Computed values

Compound & Space group & Theory & net magnetic moment μ [μB per atom] \\
\hline
Fe1 Mn1 Ni3 Pd3 & P4mm & r²SCAN+rVV10 & 1.3 \\